Simulation summary

We ran hybrid DFT (HSE06) on a 2D slab of PbO and found that its ionization energy is 5.29 eV. We ran r2SCAN+D4 on a 2D slab of Sb<sub>2</sub>S<sub>3</sub> (strained -1% along both in-plane axes) and found that its ionization energy is 6.29 eV. When a 2D slab of P<sub>2</sub>Te<sub>2</sub>Se is calculated with DFT-PBE, the ionization energy is 3.78 eV. We ran DFT-PBEsol on a 2D slab of HfS<sub>2</sub> (+2% uniaxial strain along the shortest lattice vector) and found that its ionization energy is 6.43 eV.